Simulation summary

Pb2SnTiO6 in No. 123 by MACE-MPA-0 (machine-learned potential) (remark: without LO-TO splitting) -> highest zone-center phonon 704 cm-1